First-principles data

ErSeO3Cl (Pnma, No. 62), (010) slab, 6.9 Å slab / GGA-PBEsol / highest spin moment of any atom: 2.834 μB
Y8GeP3S4 (R-3m), neutral S vacancy (site 1 of 2), 32-atom cell, from the pure elements / TM (remark: doubtful: it includes the strain energy of another functional's geometry) / formation energy E_f: 4.75 eV